First-principles data

We ran B3LYP-D4/C-PCM on the third intermediate in the aqueous oxidation of the Ga-P bond of GaCl2(H2O)-PH2 (a cluster model of GaP) by H2O2 (3 further explicit waters, etchant at 1 mol/L, multistep oxidation; at this point: with the bond whole and a new group other than water on the metal after the oxidant has split) and found that its Ga–P(leaving group) distance is 2.408 Å.
We ran B3LYP-D4/C-PCM on the first transition state in the aqueous oxidation of the Ga-P bond of GaCl2(H2O)-PH2 (a cluster model of GaP) by H2O2 (3 further explicit waters, etchant at 1 mol/L, multistep oxidation; at this point: P-O forms, O-O breaks and H transfer) and found that its Ga–P(leaving group) distance is 2.338 Å and its magnitude of the imaginary vibrational frequency is 562 cm⁻¹.